Sn4SiGe3 (P3m1) | GFN1-xTB (tight binding) | mixing energy relative to SnGe and SnSi in the P63/mmc structure: -39.13 meV atom⁻¹